First-principles data

crystal, case, functional, remark, "E_t − E_v (+1/-1), 4H-SiC [eV]"
"interstitial H near the polar-face SiO2/4H-SiC interfaces, model 3", "5.0 Å into the amorphous SiO2 from interface 1, the Si face, (0001), of 4H-SiC against SiO2, bonded to 1 O at charge +1, bonded to 1 Si at charge -1", TASK, one site in one model; the same calculation in HSE06 missed its lab check, 1.64